formula; symmetry; case; method; result
AsSAt; P21/m; -; DFT-LDA; formation energy -0.3 eV per atom
In2ScLaO6; R-3; +1.6% uniaxial strain along [11-20]; SevenNet-l3i5+D3(BJ) (machine-learned potential); "energy relative to the unstrained cell 1.916 meV/atom; uniaxial stress, positive in tension 2.538 GPa"